First-principles data

At the PBEsol level, Zn₄HgS₃Se₂ [Imm2] shows a hole mass (harmonic mean over directions) of 0.245 m_e. According to PBEsol, SnZnGePAs [P1] ((001) in-plane biaxial strain of +1%) has an energy relative to the unstrained cell of 1.680 meV/atom and a mean in-plane stress, positive in tension of 1.238 GPa. At the r2SCAN level, Tl₄SiC₄ [P6₃mc] shows a density of 9.472 g/cm³, a mean distance to the nearest neighbour of 2.175 Å, a lattice constant a of 3.671 Å, a lattice constant c of 26.84 Å and a mean distance from the Tl site to its first shell of neighbours of 2.400 Å. According to SCAN, BaFeSbO6 [P312] (spins ferromagnetic) has a net magnetic moment of 0.3 μB/atom. At the HSE06 level, Pb₂Se₃ [C2/c] (remark: doubtful: it includes the strain energy of another functional's geometry) shows a formation energy of -0.4 eV/atom. At the HSE06 level, MoP₂ (molybdenum diphosphide) [Cmc2₁] shows a formation energy of -0.6 eV/atom. At the PBEsol level, Mg2Ni3Si [R-3m] shows a density of states within about 0.2 eV of the Fermi level of 0.390 states/eV per atom. According to PET-MAD-S 1.6+D3(BJ) (machine-learned potential), Hf₂GeSiO₈ [P-4m2] (+1.5% (001) biaxial strain, out-of-plane dimension fixed) has an energy relative to the unstrained cell of 7.154 meV/atom and a mean in-plane stress, positive in tension of 6.284 GPa. According to BEEF-vdW, Mn3Pd4In [I4/mmm] (at 8 GPa) (remark: not the ground state; doubtful: it relaxed to a cell whose proportions differ from the given one's by over 8%) has a net magnetic moment of 1.6 μB/atom. According to CHGNet 0.3.0 (machine-learned potential), Co6AlGa [P4/mmm] (+0.75% biaxial strain in the (110) plane) (remark: doubtful: it relaxed to a cell whose proportions differ from the given one's by over 8%) has an energy relative to the unstrained cell of 1.004 meV/atom and a mean in-plane stress, positive in tension of 1.884 GPa. According to HSE06, 8H-silicon carbide ((11-20) in-plane biaxial strain of -1.6%) has a lattice constant a of 3.040 Å, a lattice constant c of 19.77 Å, a density of 3.330 g/cm³, a mean distance to the nearest neighbour of 1.859 Å, a shortest distance from C to its first shell of neighbours of 1.859 Å and a longest distance from C to its first shell of neighbours of 1.873 Å. Measurements on unstrained SiC (6H, P63mc) find a density of 3.22 g/cm³ (ceramic, 298 K, hot-pressed SiC-N grade, minor sintering additives, about 0.6 wt% O). Measurements on unstrained SiC (8H, P63mc) find a = 3.078, c = 20.108 Å. According to HSE06, palmierite-type Nb₂Ba₃O₈ [R-3m] ((0001) in-plane biaxial strain of -1%) has a theoretical band gap of 6.2 eV. At the PET-OMat-S (machine-learned potential) level, Ba₂GeTe₃ [P-3m1] shows a bulk modulus of 33 GPa. At the SevenNet-0 (machine-learned potential) level, In₆NiCuPd₄ [I4/mmm] shows a shear modulus (Hill average) of 9.38 GPa, a Young's modulus (Hill average) of 27.40 GPa, an elastic constant C11 of 138.5 GPa, an elastic constant C12 of 89.38 GPa, an elastic constant C13 of 114.0 GPa and an elastic constant C33 of 118.8 GPa. At the PBEsol level, CoFe₂Cu₃ [Pm] shows a formation energy of 0.2 eV/atom. According to PBEsol, Sc₂O₂Se [P-3m1] has a density of 4.765 g/cm³, a mean distance to the nearest neighbour of 2.246 Å, a lattice constant a of 3.550 Å, a lattice constant c of 6.414 Å and a mean distance from the Sc site to its 4 nearest neighbours of 2.113 Å.